At the r²SCAN level, HfZr4C4 (P-1, No. 2) shows a ρ of 7.55 g cm⁻³, an energy above the convex hull of competing phases of 2 meV/atom, a cohesive energy per atom of 7.59 eV atom⁻¹ and a density of states at the Fermi energy of 0.29 per eV per atom.
At the r²SCAN level, ScGe3N5 (P21/m) shows a ρ of 4.84 g cm⁻³, an energy above the convex hull of competing phases of 60 meV/atom and a cohesive energy per atom of 4.95 eV atom⁻¹.
At the r²SCAN level, Ti2V3N5 (C2/m) shows a ρ of 5.73 g cm⁻³, an energy above the convex hull of competing phases of 42 meV/atom, a cohesive energy per atom of 6.28 eV atom⁻¹ and a density of states at the Fermi energy of 0.10 per eV per atom.
At the r²SCAN level, InRuO4 (Pbcn, No. 60) shows a ΔE_f of -1.34 eV atom⁻¹.
According to GW (G₀W₀@r2SCAN), CsK2LiGe2Si2 (Pnma, No. 62) (start: r²SCAN) has a calculated electronic band gap of 2.39 eV.
According to r²SCAN, YMo2N3 (Cmcm, No. 63) has a net magnetic moment μ of 0.00 μB/atom.
According to r2SCAN+rVV10, HgBe3O4 (I-4m2, No. 119) has a ΔE_f of -2.21 eV atom⁻¹.
According to PBEsol, Cr7Ge (P-4m2, No. 115) has a largest atomic magnetic moment of 1.12 μ_B, a μ_0M of 0.27 T and an abs((N_↑ − N_↓)/(N_↑ + N_↓)) at E_F of 30 %.
According to r²SCAN, the (103) surface plane of KCo2S2 (I4/mmm, No. 139) has a WF of 3.60 eV.
According to r2SCAN+U, the (100) surface plane of MnFe2F8 (Cmmm, No. 65) has a surface energy σ of 0.39 J/m2.
At the r²SCAN level, FeInO3 (C2/m, No. 12) shows a ρ of 5.77 g cm⁻³, an energy above the convex hull of competing phases of 34 meV/atom and a cohesive energy per atom of 4.85 eV atom⁻¹.
According to r²SCAN, Mg3ScAlN4 (P63mc, No. 186) has a ΔE_f of -1.04 eV atom⁻¹.